We ran DFT-HSE06 on Ta-site Hf in TaVO₄ (No. 109) (1-in-6 replacement) and found that its calculated largest energy gap near the Fermi level is 1.198 eV, its calculated occupied-unoccupied gap is 1.198 eV, its net spin magnetisation per cell is 11 Bohr magnetons and its largest local spin magnetic moment μ_spin is 1.863 Bohr magnetons.